{"formula": "amorphous 40.8Bi2O3–59.2PbO (mol%)", "xc": "r2SCAN+rVV10", "remark": "a learned potential made the glass", "mean Born charge (Bi) [e]": 3.65, "mean Born charge (O) [e]": -2.55, "mean Born charge (Pb) [e]": 2.81}